{"formula": "Ge2MgNi2Y", "sg": "P-3m1", "case": "(10-12) facet", "xc": "PET-MAD, on structures that it relaxed and DFT didn't", "remark": "on (10−12), nearest to Ni and Y", "barrier to splitting gaseous NH3 by a learned potential, which relaxed the structures [eV]": 0.23, "barrier to splitting adsorbed NH3 by a learned potential, which relaxed the structures [eV]": 1.29, "transition-state energy for splitting NH3 by a learned potential, which relaxed the structures [eV]": 0.23, "energy of NH3's fragments side by side by a learned potential, which relaxed the structures [eV]": -0.71}